Computed values

crystal & system & functional & remark & Q$_{B}$(Pd) [e] & atomic volume of Pd from Bader analysis [Å^3] & magnetic moment per Pd atom [μB] & nearest-neighbor distance of Pd [Å] \\
\hline
amorphous Ru$_{50}$Zr$_{50}$ with one Zr atom replaced by Pd & mean over sites & r2SCAN & a learned potential made the glass & -0.75 & 19.2 & 0 & 2.73 \\